## V3AlH3 (space group Pm-3n)
r²SCAN results
convex hull distance ΔE_hull: 3 meV per atom

## TiNb6Mn2 (space group C2/m)
r²SCAN results
convex hull distance ΔE_hull: 79 meV per atom

## Nb2Mn3Ni (space group P6_3/mmc)
r²SCAN results
convex hull distance ΔE_hull: 31 meV per atom

## PbCo(PO4)2 (space group C2/m)
r²SCAN+U results
convex hull distance ΔE_hull: 40 meV per atom
density ρ: 5.28 g/cm^3

## Y3Al2Si2 (space group Immm)
r²SCAN results
convex hull distance ΔE_hull: 32 meV per atom
E_coh: 4.86 eV/atom
electronic DOS g(EF): 0.34 per eV per atom
γ_band: 5.67 mJ/(mol K²)

## Cs6Cl5 (space group C2/m)
r²SCAN+rVV10 results
convex hull distance ΔE_hull: 53 meV per atom
E_coh: 3.10 eV/atom
density ρ: 3.20 g/cm^3

## Cr4Rh3Pt (space group Pmma)
r²SCAN results
convex hull distance ΔE_hull: 28 meV per atom

## BaRuB (space group P4/nmm)
r²SCAN+rVV10 results
convex hull distance ΔE_hull: 0.0 meV per atom
E_coh: 5.36 eV/atom
electronic DOS g(EF): 0.54 per eV per atom
γ_band: 3.78 mJ/(mol K²)
density ρ: 5.47 g/cm^3

## Fe2GaAl (space group P4/mmm)
r²SCAN results
convex hull distance ΔE_hull: 5 meV per atom
electronic DOS g(EF): 0.20 per eV per atom
γ_band: 1.92 mJ/(mol K²)
density ρ: 6.76 g/cm^3

## Sc5Sb3S (space group P6_3/mcm)
r²SCAN results
convex hull distance ΔE_hull: 4 meV per atom

## NbV2Al4 (space group I4/mmm)
r²SCAN results
convex hull distance ΔE_hull: 34 meV per atom

## Mn2FeO4 (space group C2/c)
r²SCAN+U results
convex hull distance ΔE_hull: 8 meV per atom
density ρ: 4.87 g/cm^3

## Ba2AgSi (space group R3m)
r²SCAN+rVV10 results
convex hull distance ΔE_hull: 67 meV per atom
E_coh: 3.46 eV/atom
electronic DOS g(EF): 0.19 per eV per atom
γ_band: 1.80 mJ/(mol K²)
density ρ: 4.31 g/cm^3

## MnCo (space group P4/nmm)
r²SCAN results
convex hull distance ΔE_hull: 63 meV per atom
E_coh: 4.10 eV/atom
electronic DOS g(EF): 0.48 per eV per atom
γ_band: 2.28 mJ/(mol K²)
density ρ: 7.69 g/cm^3

## Cs2NpTe3 (space group Cmcm)
r²SCAN+rVV10 results
convex hull distance ΔE_hull: 129 meV per atom

## MgIn5 (space group P-6m2)
r²SCAN results
convex hull distance ΔE_hull: 54 meV per atom

## VMnAl (space group P4/nmm)
r²SCAN results
convex hull distance ΔE_hull: 135 meV per atom

## Ti2O2F3 (space group Cc)
r²SCAN+U results
convex hull distance ΔE_hull: 15 meV per atom

## Cr5Rh6Pt (space group Immm)
r²SCAN results
convex hull distance ΔE_hull: 28 meV per atom

## Na3Co2PdO6 (space group C2)
r²SCAN+U results
convex hull distance ΔE_hull: 23 meV per atom
density ρ: 5.23 g/cm^3

## NaAg2VF8 (space group Pm)
r²SCAN+rVV10 results
convex hull distance ΔE_hull: 49 meV per atom
E_coh: 4.00 eV/atom
density ρ: 4.84 g/cm^3

## In5Ga3 (space group Cmmm)
r²SCAN results
convex hull distance ΔE_hull: 78 meV per atom

## Sr6Bi2P (space group P21/c)
r²SCAN+rVV10 results
convex hull distance ΔE_hull: 79 meV per atom
E_coh: 3.21 eV/atom
density ρ: 4.46 g/cm^3
formation energy per atom including spin-orbit coupling: -0.943 eV/atom

## Rb3Ag2F9 (space group P-3m1)
r²SCAN results
convex hull distance ΔE_hull: 26 meV per atom